Computed values

[rev-vdW-DF2] trigonal PtAs [P-3m1] (remark: doubtful: it includes the strain energy of another functional's geometry): E_f = -0.28 eV/atom
[HSEsol] tetragonal Li2HgTe2 [I4/mmm]: theoretical band gap = 0.84 eV
[rSCAN] cubic CdCuSb [F-43m]: atomic volume = 21.0 A^3/atom
[r²SCAN+rVV10] rhombohedral CdPbTe2 [R3m]: hole conductivity effective mass (directional harmonic mean) = 0.523 m0
[r²SCAN+rVV10] CdPbTeO6 [P312]: E_f = -1.16 eV/atom
[r²SCAN] tetragonal Cd3SnSe4 [I-42m], +2% uniaxial strain along [100]: atomic volume = 31.1 A^3/atom
[DD-PBE0+SOC] hexagonal Rb3AsO4 (rubidium arsenate) [P6_3]: theoretical band gap = 6.72 eV
[r²SCAN+rVV10] orthorhombic Mg3RhGa2 [Immm]: atomic volume = 17.7 A^3/atom